- Al1 Cu4 Ni2 (11-20) surface in R3m, 5.1 Å thick: EAM (force field) E_surf 1.7 J/m^2
- Ca1 N2 Si1 (110) surface in I-42d, 5.5 Å thick: DFT-PBEsol E_surf 1.6 J/m^2
- Na1 O1 Rb1 (100) surface in P4/nmm, 6.1 Å thick: DFT-PBEsol E_surf 0.4 J/m^2
- S2 Sn1 Sr1 (010) surface in Pmn21, 11.8 Å thick: WC E_surf 0.4 J/m^2
- Mg2 O7 V2 (110) surface in C2/m, 15.1 Å thick: DFT-PBEsol E_surf 0.6 J/m^2
- Rh1 V4 (001) surface in C2/m, 10.5 Å thick: DFT-PBEsol E_surf 3.1 J/m^2
- SrPt2In3 in Cmcm, (110) surface, 20.2 Å film: DFT-r2SCAN E_surf 0.8 J/m^2
- Co1 Cu2 Ni1 (11-20) surface in P3m1, 3.7 Å thick: DFT-r2SCAN E_surf 2.1 J/m^2
- SrFe2NAs in Cmcm, (100) surface, 3.9 Å film: DFT-r2SCAN E_surf 1.3 J/m^2
- Ag2 Ga1 Pd1 Y4 (10-10) surface in R-3m, 4.3 Å thick: PET-OMAD-S (machine-learned potential) E_surf 1.1 J/m^2
- As1 Os1 Zr1 (10-10) surface in P-62m, 5.7 Å thick: PET-OMAD-S (machine-learned potential) E_surf 2.1 J/m^2
- Au2 Ir1 Mg3 (110) surface in P4/mmm, 6.6 Å thick: DFT-r2SCAN E_surf 1.3 J/m^2